optB88-vdW//rev-vdW-DF2 gives the reaction Rh(CH2CHCHCH2)(Cp)* + O* → Rh(CH2CHCHCH2)* + cyclo[CH(O)CHCHCHCH]* on Rh(100) (remark: this method puts whole depositions too far uphill; an adsorbate's ring lies on the surface, and has nearly left its metal) a reaction energy (each species adsorbed separately) of -0.10 eV.
HSE06 on r2SCAN+rVV10 geometries gives polar orthorhombic (Pca21) ZrO2 with La on 6.25% of the cation sites and compensating vacancies on 1.56% of the O sites ((111) film at -3% biaxial strain, one quasi-random Zr30La2O63 cell) (remark: not checked against measurements) a computed band gap (counting any defect levels) of 5.08 eV.
r2SCAN+rVV10//rev-vdW-DF2 gives HCOOH* → HCO* + OH* on C₆H₆-precovered Mo(321) (1.2 C₆H₆/nm²) (slab cell with a surface area of 1.67 nm²) (remark: not checked against measurements) a reaction energy (each species adsorbed separately) of -1.83 eV.
HSE06 hybrid DFT gives an O vacancy with added F near the interface of amorphous SiO2 on amorphous InGaZnO4 (0.1 Å into the amorphous SiO2 from interface 2) (remark: one site in one model; a nearby site is lower; a lower state of another sort isn't counted; not checked against measurements) a binding energy (positive if bound) relative to a free F atom (Fermi level at the VBM of amorphous InGaZnO4) of 4.29 eV and a binding energy (positive if bound) relative to a free F atom (Fermi level at mid-gap of amorphous InGaZnO4) of 5.60 eV.
RPBE on r2SCAN geometries predicts that Pd diffusion by exchange with a vacancy in molybdenum hemicarbide in Pbcn (on the Mo site, paired with a V_Mo, axes a < c < b) (remark: not checked against measurements; activation energies built on it missed their lab check) has a migration barrier (along [001]) of 2.79 eV, a upper bound on the migration barrier (within the (010) plane) of 2.90 eV, a upper bound on the migration barrier (in all three dimensions) of 2.95 eV and a top of the highest hop in which the guest moves (above the lowest guest-vacancy pair) of 1.84 eV.
PBEsol on HSE06 geometries predicts that an O vacancy complexed with an Y vacancy in cubic yttrium sesquioxide (charge -2, spin 1/2, on the Y site with 6 O at a mean 2.28 Å, about C1 symmetry, nucleus: O with 4 Y at 2.25 to 2.30 Å, 6.26 Å from the atom with the most spin) has an isotropic ¹⁷O hyperfine coupling a of -11.1 MHz, an axial ¹⁷O hyperfine coupling b (A∥ = a + 2b) of -1.61 MHz, a quadrupole coupling eQVzz/h of ¹⁷O of -0.76 MHz and a net spin on the atom (in its Voronoi cell) of 0.012 electrons.
r2SCAN+rVV10 gives Lu-doped polar orthorhombic HfO₂ (Pca2₁) with Lu on 6.25% of cation sites and charge-compensating vacancies on 1.56% of O sites (Hf₃₀Lu₂O₆₃ SQS supercell, one configuration, matched to the polar phase's (001) plane at 0% biaxial strain, own lowest-energy orientation) a volume per cation site of 33.37 Å³ and a mean in-plane stress (positive if tensile) of 0.0 GPa.
transition-state theory on HSE06-D3(BJ)//r2SCAN+rVV10 with a CCSD(T) cluster correction gives the reaction N-Ti(NH2)2(NMe2)* + NH3 → N-Ti(NH2)3* + HNMe2 (co-reactant's ligand exchange; following N-H* + Ti(NMe2)4 → N-Ti(NMe2)3* + HNMe2 and then N-Ti(NMe2)3* + NH3 → N-Ti(NH2)(NMe2)2* + HNMe2 and then N-Ti(NH2)(NMe2)2* + NH3 → N-Ti(NH2)2(NMe2)* + HNMe2; the grafted Ti is bonded to one NH of the surface) on β-Si₃N₄(0001) functionalized with 6.0 NH₂ and 6.0 NH per square nanometer (A_cell = 1.50 nm²) (remark: r2SCAN+rVV10 missed its lab check on barriers) a log10 of the rate constant of crossing the barrier in s⁻¹ (from the adsorbed state, 300 °C) of 4.6 and a log10 of the rate constant of crossing the barrier in s⁻¹ (from the adsorbed state, 400 °C) of 5.9.
r2SCAN meta-GGA predicts that a Zn atom (bonded to 4 O; 3.53 Å from the defect) at interstitial H (charge -1; as a hydroxyl; nearest metals Zn at 2.4 Å, Zn at 2.6 Å, In at 2.7 Å, In at 2.8 Å and In at 2.8 Å) in amorphous In-Zn oxide (In:Zn = 2:1) (remark: such values missed their lab check; a learned potential made the glass; it may ionize in a larger cell; metals trap two of the electrons, and in HSE06 such forms are almost never as stable as charge +1) has a quadrupole coupling C_Q of ⁶⁷Zn of 17.5 MHz and a field-gradient asymmetry η of 0.84.
r2SCAN ΔSCF on r2SCAN+rVV10 geometries gives an N atom (bonded to 2 C and Hf; one of 2 alike) of intact adsorbed Hf(NEtMe)4 on hydroxylated m-ZrO₂(-111) slab with 4.5 bridge-bonded OH per nm² of surface (adsorbed at an areal density of 0.75/nm²) (remark: its lab check passed, but had no case like this; at best metastable, as a reacted form is lower; a bond of the surface opens) a core-level N 1s binding energy (from the vacuum level of the adsorbate-free surface, calibrated to one measured line) of 401.78 eV.
PBEsol on r2SCAN geometries predicts that Cr diffusion by exchange with a vacancy in niobium subnitride in P-31m (replacing niobium, with a niobium-site vacancy as its partner) (remark: not checked against measurements; activation energies built on it missed their lab check) has a migration barrier (within the (001) plane) of 3.17 eV, a upper bound on the migration barrier (in all three dimensions) of 3.28 eV and a top of the highest hop in which the guest moves (above the lowest guest-vacancy pair) of 3.17 eV.
r2SCAN meta-GGA predicts that a Ga atom (bonded to 4 O; 3.10 Å from the defect) at interstitial H (charge -1; as a hydroxyl; nearest metals Ga at 2.4 Å, Ga at 2.6 Å, In at 2.6 Å, Ga at 2.7 Å and In at 3.0 Å) in amorphous In-Ga oxide (In:Ga = 1:2) (remark: not checked against measurements; a learned potential made the glass; metals trap two of the electrons, and in HSE06 such forms are almost never as stable as charge +1; without the cell's charged background, about 0.2 eV higher per unit of positive charge; with the core hole its sign may differ) has an initial-state Ga 1s binding-energy shift (relative to its element's mean in the defect-free film) of -0.06 eV and an initial-state Ga 1s binding-energy shift (relative to the same atom without the defect) of -0.10 eV.
a mean-field microkinetic model on optB88-vdW//rev-vdW-DF2 (worse than guessing on published processes) predicts that thermal ALD of NiSi2 on Si-terminated NiSi2(111) from Ni(iPr-dad)2, then SiH2I2 (doses: 10 Pa for 2 s then 100 Pa for 10 s, with 5 s purges, iPr-dad: 1,4-diisopropyl-1,4-diazabutadiene) (remark: this model missed its lab check; growth from the precursor alone may be false; the model has no sink for the precursor's carbon, so any that stays limits growth; some by-products' volatility is assumed; no growth of NiSi2; that may be false, as this functional puts deposition too far uphill) has a net Ni growth per cycle (100 °C) of 0.00 atoms/nm² and a net Si growth per cycle (100 °C) of 0.00 atoms/nm².
r2SCAN+rVV10 gives a gain peak (mostly the umbrella of CH3 bonded to Si) in the infrared difference spectrum (after less before, reacting groups only, field normal to the surface, 20 cm-1 line width) of the step O-H* + SiMe3(NMe2) → O-SiMe3* + HNMe2 on AlN(10-10) slab with a single H adsorbed on every top-layer N and a single OH on every top-layer Al (0.9 nm² per periodic cell) (remark: the product may have lower forms) a harmonic wavenumber of 1267 cm-1.
rev-vdW-DF2 predicts that CH₃CHC on the θ-CuAl₂(101) surface terminated by Al and Cu (remark: this method missed its lab check) has a formation energy (against CH4(g) and H2(g)) of 3.21 eV.
HSE06 on r2SCAN geometries predicts that an O atom (bonded to 2 In and 1 Zn; 2.65 Å from the defect) at an O vacancy with one H 2.2 Å away (charge -1; as H on metal; the missing O was bonded to 1 In, 1 Ga and 2 Zn; the metals nearest to the vacant site are Zn at 1.4 Å, Ga at 1.5 Å, Zn at 2.0 Å, In at 2.4 Å and Zn at 3.4 Å) in amorphous 4:2:3 indium-gallium-zinc oxide (remark: such values missed their lab check; a learned potential made the glass; it may ionize in a larger cell; metals trap two of the electrons, and in HSE06 such forms are almost never as stable as charge +1) has a quadrupole coupling C_Q of ¹⁷O of 6.23 MHz.
DLPNO-CCSD(T)/CBS//B3LYP-D4 plus ωB97M-V/SMD solvation predicts that the acid hydrolysis of the Ge-H bond of GeH₂(SiH₃)-H (a cluster model of SiGe) with H₃O⁺ in aqueous solution (adduct-free direct pathway, 1 M etchant, 3 added explicit waters) (remark: this method missed its lab check; the change with temperature is unreliable; ωB97M-V's barriers for Ge and SiGe are far above those from measured etch rates) has a log10 of the Eyring rate per bond in s⁻¹ (80 °C, 1 mol/L of etchant) of -11.8 and a log10 of the Eyring rate per bond in s⁻¹ (160 °C, 1 mol/L of etchant) of -8.8.
r2SCAN on r2SCAN+rVV10 geometries gives a surface Cu atom (bonded to O, and to S of the adsorbate; 0.6 Å below the adsorbate-free surface's top heavy atom) beside intact adsorbed EtSH on clean Cu₂O(111) (adsorbed at an areal density of 0.81/nm²) (remark: another termination may be more stable; the surface is metastable, as it has a lower form) a Bader charge of Cu (ground state) of 0.45 e and a Bader charge of Cu (with the core hole, counting its charge) of 1.00 e.
r2SCAN+rVV10 predicts that a top Zr atom (originally bonded to 6 F) carrying 3 OCH3 (the surface has 3 F fewer) on amorphous ZrF₄ (1.39 nm² slab cell) (remark: a state may be metastable; one site of one small amorphous model) has a Bader charge of the Zr atom of 2.75 e, a total Bader charge of the ligands of -1.73 e, an outward displacement of the Zr atom of -0.17 Å, a length of the Zr atom's shortest bond to the surface of 2.12 Å and a number of the Zr atom's remaining bonds to the surface of 3.
optB86b-vdW on r2SCAN geometries predicts that interstitial Mo in TiSi2 in Cmcm (remark: not checked against measurements) has a solution energy (against bulk Mo) of 3.63 eV.
HSE06 hybrid DFT predicts that Mg on B's site next to a vacancy of N in BN in F-43m (charge +1, spin 1/2, about C3v symmetry, nucleus: N with 4 B at 1.49 to 1.61 Å, 1.49 Å from the atom with the most spin, mean of 6 alike) has an isotropic ¹⁴N hyperfine coupling a of 0.84 MHz, an axial ¹⁴N hyperfine coupling b (A∥ = a + 2b) of 1.33 MHz, a quadrupole coupling eQVzz/h of ¹⁴N of -0.82 MHz, a field-gradient asymmetry η of 0.50, a net spin on the atom (in its Voronoi cell) of 0.019 electrons and a net p spin on the atom (in its PAW sphere) of 0.012 electrons.
HSE06 on r2SCAN geometries gives an O atom (bonded to 3 Ga; 3.46 Å from the defect) at an O vacancy holding one H (charge -1; as H on metal; the missing O was bonded to 3 Ga; nearest metals Ga at 1.4 Å, Ga at 1.5 Å, Ga at 2.6 Å, Ga at 2.8 Å and Ga at 3.4 Å) in amorphous Ga₂O₃ (remark: such values missed their lab check; a learned potential made the glass; the structure isn't a minimum in HSE06; metals trap two of the electrons) a quadrupole coupling C_Q of ¹⁷O of 6.66 MHz.
ωB97M-V/C-PCM//B3LYP-D4 gives the aqueous cleavage of the Si-H bond of SiH(SiH3)2-H (a cluster model of silicon) by HF (1 further explicit water, etchant at 1 mol/L, direct path with no adduct) (remark: this method missed its lab check; the change with temperature is unreliable) a log10 of the Eyring rate per bond in s⁻¹ (80 °C, 1 mol/L of etchant) of -12.5.
rev-vdW-DF2 gives a single Nb adatom on monolayer 1T-SnS2 (remark: the same calculation in r2SCAN+rVV10 missed its lab check on barriers) a hopping diffusion barrier in the easiest direction of 0.811 eV.